When Ca₂Rh₂Sn in C2/c, No. 15 is calculated with DFT-r2SCAN, the absorption of a small sphere in water (400 to 700 nm) is 18 μm²/μm³ and the absorption of a small sphere in water (700 to 1350 nm) is 5.6 μm²/μm³.
We ran DFT-r2SCAN on Y₂Cu₄Ge₃Si in P4̄m2, No. 115 and found that its absorption of a small sphere in water (400 to 700 nm) is 15 μm²/μm³ and its absorption of a small sphere in water (700 to 1350 nm) is 6.8 μm²/μm³.
When KTi3Bi5 in P6/mmm is calculated with r2SCAN+rVV10, the absorption of a small sphere in water (400 to 700 nm) is 15 μm²/μm³ and the absorption of a small sphere in water (700 to 1350 nm) is 6.9 μm²/μm³.
We ran DFT-r2SCAN on Ir2PdZn4 in I4/mmm and found that its absorption of a small sphere in water (400 to 700 nm) is 19 μm²/μm³ and its absorption of a small sphere in water (700 to 1350 nm) is 5.0 μm²/μm³.
When YPtSi in Pnma, No. 62 is calculated with DFT-r2SCAN, the absorption of a small sphere in water (400 to 700 nm) is 17 μm²/μm³ and the absorption of a small sphere in water (700 to 1350 nm) is 8.0 μm²/μm³.
We ran DFT-r2SCAN on Nb₂RuTe₄ in C2/m, No. 12 and found that its absorption of a small sphere in water (400 to 700 nm) is 11 μm²/μm³ and its absorption of a small sphere in water (700 to 1350 nm) is 5.4 μm²/μm³.
We ran DFT-r2SCAN on Zr₄In₃Al in P4/mmm, No. 123 and found that its absorption of a small sphere in water (400 to 700 nm) is 14 μm²/μm³ and its absorption of a small sphere in water (700 to 1350 nm) is 6.7 μm²/μm³.
We ran DFT-r2SCAN on Zr₅Rh₂Al₄ in Pbam, No. 55 and found that its absorption of a small sphere in water (400 to 700 nm) is 13 μm²/μm³ and its absorption of a small sphere in water (700 to 1350 nm) is 4.1 μm²/μm³.
We ran DFT-r2SCAN on V₆WAl in Pm3̄, No. 200 and found that its absorption of a small sphere in water (400 to 700 nm) is 12 μm²/μm³ and its absorption of a small sphere in water (700 to 1350 nm) is 3.1 μm²/μm³.
When TiIr₂ in C2/m, No. 12 is calculated with DFT-r2SCAN, the absorption of a small sphere in water (400 to 700 nm) is 6.9 μm²/μm³ and the absorption of a small sphere in water (700 to 1350 nm) is 3.2 μm²/μm³.
When La₃IrGa₃Ge₂ in P6̄2m, No. 189 is calculated with DFT-r2SCAN, the absorption of a small sphere in water (400 to 700 nm) is 10 μm²/μm³ and the absorption of a small sphere in water (700 to 1350 nm) is 3.1 μm²/μm³.
We ran DFT-r2SCAN on YRh₂Ir in R3̄m, No. 166 and found that its absorption of a small sphere in water (400 to 700 nm) is 12 μm²/μm³ and its absorption of a small sphere in water (700 to 1350 nm) is 3.0 μm²/μm³.